Simulation summary

Task: estimate the rev-vdW-DF2 result for the band of the Si-H stretch of SiH bonded to Cl and two Si (one mode per cell) at the reacting site before the step Cl* + H* → HCl(g) (with both atoms from the first of two neighbouring top atoms that aren't dimerised (SiH-Cl and GeH-H); each site atom also has an outer H) on otherwise H-passivated Si(001)-(2×1) surface (2.4 nm² surface cell).
Answer: mean length of the stretching bonds 1.503 Å